Computed values

V2SiSb3 (space group P-4m2) by PBEsol -> bulk modulus 118 GPa
Sn2Bi2Te5 (space group P-3m1, no. 164) by LDA -> bulk modulus 42 GPa
Si7C5 (space group P31m, no. 157) by PBEsol -> bulk modulus 185 GPa
CsLuO2 (space group P6_3/mmc, no. 194) by MACE-MPA-0 (machine-learned potential) -> bulk modulus 89 GPa